First-principles data

compound & symmetry & functional & result \\
\hline
LaGaAl3 & I4mm, #107 & DFT-r2SCAN & unit-cell parameter a 4.299 Å; c-axis length 11.19 Å; ρ_calc 4.650 g/cm³; average nearest-neighbor distance 2.726 Å \\
Na2Li4AcScP4 & C2/m, #12 & PET-OMat-S (machine-learned potential) & bulk modulus K 43 GPa \\